First-principles data

According to r²SCAN+rVV10, AsBa2Ca2OSb in I4mm has a vibrational free energy (50 K) of 27 meV/atom, a vibrational free energy (100 K) of 22 meV/atom, a vibrational free energy (200 K) of 0.0 meV/atom, a vibrational free energy (298 K) of -34 meV/atom, a vibrational free energy (600 K) of -180 meV/atom and a vibrational free energy (1000 K) of -434 meV/atom.